Experiment gives KTaO3 (Pm-3m) an electronic permittivity of 4.592. At the HSEsol level, cubic perovskite potassium tantalum oxide shows a high-frequency dielectric constant of 4.56, a frequency of the softest optical mode at the Brillouin-zone center of 55 cm⁻¹ and a highest phonon frequency at Γ with the non-analytical term correction of 827 cm⁻¹. At the DFT-r2SCAN level, the (131) face of Cr₅Si [Cmmm] (without spin polarization) shows a surface energy per unit area of 3.19 J/m2. At the DFT-r2SCAN level, Ti₈N₅ [R3̄m] shows a shear modulus of elasticity of 99 GPa and a Young's modulus E of 258 GPa. At the r2SCAN, with a core hole level, MgTeO4 [P21/c] (element: O) shows a site-averaged oxygen 1s XPS binding energy calculated with a core hole of 528.96 eV and a maximum O 1s BE difference between sites of 0.89 eV. According to DFT-r2SCAN, Th₃Pd₁₂Hg [Im3̄m] has a shear modulus of elasticity of 56 GPa and a Young's modulus E of 149 GPa. According to DFT-HSE06, TmMoO₄F [P2₁/c] has a ΔE_f of -2.91 eV atom⁻¹. At the r2SCAN+rVV10 level, the (101̄) face of Ba₃LaS₄ [P2/c] shows a WF of 1.74 eV. At the DFT-HSE06 level, ordered Mg₀.₂₅Hg₀.₇₅Se [P4̄3m] shows a calculated VBM–CBM gap of 0.72 eV. According to r2SCAN+rVV10, Ta3Ga2 [P4/mbm] has a ΔE_f of -0.38 eV atom⁻¹. At the r2SCAN+rVV10 level, the (211) face of Tl₂CdBr₂Cl₂ [I4/mmm] shows a surface energy per unit area of 0.27 J/m2. When CuGaSe2 (I-42d) is measured, the band gap is 1.63 eV. When CuGaSe2 (chalcopyrite, I-42d) is measured, the band gap is 1.68 eV (300 K) and the density is 5.56 g/cm³. According to DFT-HSE06, CuAu-ordered CGSe has a calculated direct band gap of 0.95 eV, a calculated band-gap energy (incl. SOC) of 0.87 eV, a crystal density of 5.47 g/cm³ and an energy relative to the most stable decomposition products of 13 meV per atom. At the DFT-r2SCAN level, Ni₆Zn₅Ga [P2/m] shows a compression modulus of 172 GPa.